## CdSnTe2 (space group P3m1, No. 156)
r²SCAN+rVV10 results
mean atomic volume: 33.9 Å^3/atom

## BaPSbZn(102) slab (space group P4/nmm, No. 129)
r²SCAN+rVV10 results
E_surf: 0.59 J/m2

## CaLaSe2 (space group P4/mmm)
r2SCAN results
enthalpy of formation: -2.24 eV per atom

## CaPbFeNbO6 (space group R3)
r²SCAN+U, at 0 K, by one route results
Psp: 37.7 μC/cm2

## Ni9O10 (space group P-1, No. 2)
r²SCAN+U results
bulk modulus B0: 189 GPa

## CoRuSi2 (space group P4/mmm, No. 123)
r2SCAN results
mean atomic volume: 11.5 Å^3/atom

## GeMg3N (space group Pm-3m, No. 221)
r2SCAN results
enthalpy of formation: -0.52 eV per atom

## Be7Si2Ti3 (space group R3m, No. 160)
r2SCAN results
volumetric mass density: 3.38 g/cm^3
energy of cohesion: 4.51 eV per atom
density of states at the Fermi level: 0.191 per eV per atom

## CrMoO6Si (space group P4_2nm, No. 102), temperature: 300
r²SCAN+U results
remark: without scattering by spins
largest eigenvalue of κ_lat (r2SCAN+U, phonon BTE, T = 300 K): 30.66 W m-1 K-1
average κL at room temperature without isotope scattering (r2SCAN+U, phonon BTE): 31.54 W m-1 K-1
lattice thermal conductivity along the a axis at room temperature from the Boltzmann transport equation with r2SCAN+U: 30.19 W m-1 K-1
b-axis κL at room temperature from the phonon BTE with r2SCAN+U: 30.19 W m-1 K-1
r²SCAN+U Boltzmann transport lattice thermal conductivity κ_lat along [001] at room temperature: 30.66 W m-1 K-1

## LaAuIn4 (space group Cmcm)
r2SCAN results
total magnetic moment per atom: 0.00 μB per atom

## RbPbTiTaS6 (space group P21/m)
HSE06 results
calculated electronic band gap: 1.13 eV

## Ga2S4Te (space group I4/m, No. 87)
HSE06+D3 results
calculated electronic band gap: 2.62 eV